Within r2SCAN+D4, Ge₂SeS (No. 11) is found to have a mean atomic volume of 22.6 Å³ per atom.

Zr₄CaP₅ (No. 166) was studied in DFT-r2SCAN, where its magnetic moment equals 0.00 Bohr magnetons per atom.

Within DFT-r2SCAN, Au₃Cu₂Cs (No. 191) is found to have a magnetic moment of 0.00 Bohr magnetons per atom.

Within DFT-r2SCAN, FeV4S8 (F-43m) is found to have a maximum on-site magnetic moment of 3.31 μB, a spontaneous magnetization of 0.10 T and an abs(P(EF)) of 93 %.

Within DFT-r2SCAN, BiY₄NaTe₄ (No. 166) is found to have a r2SCAN square-wire resistivity ρ (w = 8 nm, T = 300 K) of 59.4 μΩ-cm.

Within DFT-r2SCAN, B₃As₂P (No. 119) (temperature: 300) is found to have a highest principal lattice thermal conductivity (LTC) at 300 K from an r2SCAN phonon BTE calculation of 437.05 W/m-K, an isotope-pure κph at T = 300 K, averaged over directions (BTE, r2SCAN) of 386.52 W/m-K, a four-phonon contribution to the total scattering rate of heat-carrying phonons at 300 K (BTE, r2SCAN) of 6.5 %, a phonon mean-free-path at a normalised accumulated thermal conductivity of 0.5 at 300 K (Peierls–Boltzmann equation, r²SCAN) of 589.3 nm, a lattice thermal conductivity κa at 300 K from r2SCAN BTE calculations of 437.05 W/m-K and a lattice thermal cond. κ_latt ∥ b (T = 300 K, r2SCAN, Boltzmann eq.) of 437.05 W/m-K.

BC₂N (No. 160) (carriers: holes) was studied in PBEsol, with HSE06's band energies, where its acoustic scattering fraction of the p-type resistivity ρac/ρ (nearest 5%) equals 50 % and its hole density-of-states effective mass (HSE06 bands) equals 0.81 m_e.

CuPbTlSiO₄ (No. 14) was studied in r2SCAN+U, where its mass per unit volume equals 6.81 g/cc.

Within DFT-HSE06, Zn2GeSiN4 (I-4) is found to have a magnetic moment of 0.00 Bohr magnetons per atom.

pyrite-type SnO₂ was studied in DFT-HSE06, where its theoretical band-gap energy equals 2.57 eV. When SnO2 (P42/mnm) is measured, the band gap is 3.5 eV (n-type electrode).

Within G0W0 from r2SCAN, Sc3NCl3 (I4132) (start: r²SCAN) is found to have a hot-electron lifetime at 2 eV (G0W0) of 2.8 fs, a G₀W₀ IMFP for 2 eV electrons of 0.3 nm and a G₀W₀ IMFP for 5 eV electrons of 0.2 nm.

Within Boltzmann equation in PET-OMat, on a structure that the potential relaxed and DFT didn't, Ir₃Sm₇O₁₈ (No. 14) (temperature: 300) is found to have a MLIP-BTE fraction of phonon thermal conductivity arising from intermode tunneling at 300 K of 28.66 %, a four-phonon scattering fraction for heat-carrying phonons at 300 K (BTE, MLIP) of 5.2 %, a MLIP-BTE mean free path Λ50 at 50% thermal conductivity accumulation at 300 K of 20.9 nm, a lattice thermal conductivity κa at 300 K (Boltzmann transport, ML potential) of 1.70 W/m-K, a bb component of the lattice thermal conductivity tensor at 300 K (BTE with MLIP force constants) of 1.60 W/m-K and a c-axis phonon thermal conductivity κph at T = 300 K (Boltzmann transport equation, MLFF) of 1.18 W/m-K.

NbZrSi₂P₅ (No. 160) was studied in r2SCAN+D4, where its mean atomic volume equals 19.3 Å³ per atom.

Within DFT-r2SCAN, Zr₁₂CrAlN₁₆ (No. 123) is found to have a lowest plasma energy ħω_p over all polarisations of 4.77 eV, a principal plasma energy ratio ħω_p,mid/ħω_p,max of 1, a solar absorptance of a flat surface of 47 %, a T_vis (daylight, 200 nm thick film) of 6 %, a Q_LSP (−ε′/ε″) at 555 nm of 0.00 and a reflectance R at λ = 555 nm of 10 %.

ZnMgBaP₂ (No. 156) (carriers: electrons) was studied in PBEsol, with the gap widened to HSE06's, where its high-frequency dielectric constant with the band gap corrected to the HSE06 value equals 9.1 and its static dielectric constant ε0 with a scissor correction to the HSE06 gap equals 18.1.

Within DFT-r2SCAN, a (0001)-oriented WCs₂O₃S surface (No. 147) is found to have a γ_surf of 0.09 J m-2.

Within r2SCAN+rVV10, the (210) surface of In3Br4 (Pm-3m) is found to have a γ_surf of 0.13 J m-2.

Within DFT (LDA), GaCuI₄ (No. 82) is found to have a theoretical band-gap energy of 1.46 eV.

a (010)-oriented Sc₅SbTe₅ surface (No. 12) was studied in r2SCAN+rVV10, where its γ_surf equals 0.50 J m-2.

Bi₃NaS₅ (No. 15) was studied in r2SCAN+rVV10, where its magnetic moment equals 0.00 Bohr magnetons per atom.

a (101̄2)-oriented AlGaDy surface (No. 194) was studied in DFT-r2SCAN, where its γ_surf equals 1.18 J m-2.

Within r2SCAN+DMFT at 600 K with a fixed double counting, CoFe₃Si₄ (No. 146) (double counting: fixed, bands: r2scan, kelvin: 600) is found to have a relative change in resistivity for a tenfold reduction in the assumed scattering rate of 47 %.

Within DFT-HSE06, Ca2MgHgS4 (P-3m1) is found to have a theoretical minimum direct band gap of 3.23 eV.

CaIr4Sn2Sb10 (P1) was studied in r2SCAN+rVV10, where its ΔEf equals -0.46 eV/atom.

Cu2SiTe3 (Cmc21) (temperature: 600, bands: hse06, carriers: holes, doping: 19) was studied in strained cells' levels (r2SCAN, without spin-orbit coupling), where its DP constant for holes equals 2.3 eV.

Within r2SCAN+U, TaMoO4 (I41md) is found to have a shear modulus of elasticity of 86 GPa and an E of 230 GPa.

SrLa2ThB4O12 (P-1) (temperature: 300) was studied in Boltzmann equation in PET-MAD, on a structure that the potential relaxed and DFT didn't, where its Tr(κL)/3 at 300 K (BTE, ML interatomic potential) equals 0.91 W/m-K, its highest principal lattice thermal conductivity at 300 K from the Peierls–Boltzmann equation with a machine-learned force field equals 1.06 W/m-K, its MLIP-BTE phonon thermal conductivity at 300 K, minimised over all directions equals 0.69 W/m-K, its ratio of maximum to minimum directional lattice thermal conductivity at 300 K from the Boltzmann transport equation with a machine learning interatomic potential equals 1.53, its directionally averaged lattice thermal conductivity κL of the isotopically pure crystal at 300 K from the phonon BTE with an ML potential equals 0.92 W/m-K and its phonon ⟨Γ/ω⟩ at 300 K (MLIP, BTE) equals 6.52 %.

Within Boltzmann equation in the hybrid HSE06, InAlO3 (P63/mmc) (temperature: 300, grain: 20) is found to have an orientationally averaged κph at T = 300 K from the BTE with HSE06 force constants of 27.30 W/m-K, a lattice thermal conductivity along the least conductive direction at 300 K (BTE, HSE06) of 24.45 W/m-K, a max/min LTC anisotropy at 300 K (DFT-HSE06 + BTE) of 1.17, a mode-averaged relative phonon linewidth ⟨Γ/ω⟩ (HSE06 + BTE, 300 K) of 1.10 %, an off-diagonal fraction κOD/κL at 300 K from phonon Boltzmann transport at the HSE06 level of 1.00 % and a directionally averaged HSE06 κL at 300 K with 20 nm grains of 8.5 W/m-K.

a (100)-oriented τ-AlMn surface (No. 123) was studied in DFT-r2SCAN, where its electron work function equals 4.10 eV.

Pb2Ac2O7 (Fd-3m) was studied in DFT-r2SCAN, where its theoretical minimum direct band gap equals 1.11 eV.

Within r2SCAN+rVV10, Hg3As2S6 (P-3) is found to have a magnetic moment of 0.00 Bohr magnetons per atom.

Within DFT-r2SCAN, Cu₂Sr₃BaO₆ (No. 25) is found to have a bulk modulus B of 102 GPa.